Formula & Case & Theory & Remark & Core-level Si 2p3/2 binding energy (from the vacuum level of the adsorbate-free surface, calibrated to one measured line) [eV] & Core-level Si 2p3/2 binding-energy shift (relative to the substrate's own line) [eV] \\
\hline
Si(100)-(2×1) with every dimer capped by one OH and one H, the OH groups aligned on one side of the row & surface Si atom (bonded to O and 2 Si, and to O of the adsorbate; 1.5 Å below the adsorbate-free surface's top heavy atom) beside reacted N2O (split into N2 (with no bond to the surface) and O (on Si)), coverage 0.85 per nm² & PBEsol ΔSCF on r²SCAN+rVV10 geometries & other products may be lower & 105.23 & 1.52 \\